rhombohedral AgNiAl2 [R3m] | EAM (force field) (remark: doubtful: it relaxed to a cell whose proportions differ from the given one's by over 8%) | elastic constant C44: 32.53 GPa | polycrystalline Poisson's ratio ν (Hill average): 0.348 | polycrystalline longitudinal elastic wave velocity v_l: 5.126 km/s | isotropic aggregate V_S: 2.475 km/s | Debye temperature (elastic): 332.1 K
half-Heusler PtHfGe [F-43m] | rSCAN | elastic constant C44: 86.62 GPa | polycrystalline Poisson's ratio ν (Hill average): 0.319 | polycrystalline longitudinal elastic wave velocity v_l: 4.470 km/s | isotropic aggregate V_S: 2.306 km/s | Debye temperature (elastic): 287.1 K
hexagonal TiSc6Te2 [P-62m] | MACE-MPA-0 (machine-learned potential) | elastic constant C44: 41.22 GPa | polycrystalline Poisson's ratio ν (Hill average): 0.302 | polycrystalline longitudinal elastic wave velocity v_l: 4.356 km/s | isotropic aggregate V_S: 2.320 km/s | Debye temperature (elastic): 270.1 K
trigonal AuIn2Sb3 [P-3m1] | PET-MAD-S 1.6 (machine-learned potential) | elastic constant C44: 10.64 GPa | polycrystalline Poisson's ratio ν (Hill average): 0.412 | polycrystalline longitudinal elastic wave velocity v_l: 2.681 km/s | isotropic aggregate V_S: 1.038 km/s | Debye temperature (elastic): 117.2 K